Formula	System	Functional	Remark	Result
Ta diffusion along the coincidence interface of Cu(111) with β-Si3N4(0001)	matched at 9:1 surface cells, rotated by 0°, Si3N4 strained by -0.3% and -0.3%	RPBE	the same calculation in r2SCAN missed its lab check; an idealized interface	migration barrier of the pair of substitutional Ta and a vacancy on Cu sites (along [-101]) 1.09 eV; migration barrier of the pair of substitutional Ta and a vacancy on Cu sites (along [1-21]) 1.09 eV; migration barrier of the Ta interstitial or interstitialcy (along [-101]) 1.36 eV; migration barrier of the Ta interstitial or interstitialcy (along [1-21]) 1.36 eV
bare wurtzite ZnO(10-10)	ordered monolayer of the sulfonic acid C10H5F17O3S (R-SO3H → RSO3* + H*, R = 1H,1H,2H,2H-perfluorodecyl, H* on a surface anion), 2.98 molecules per nm², 1 per cell	rev-vdW-DF2	this kind of calculation missed its lab check; such changes were mostly too negative	change in work function on coating (the step in the vacuum level, with no band bending) 0.70 eV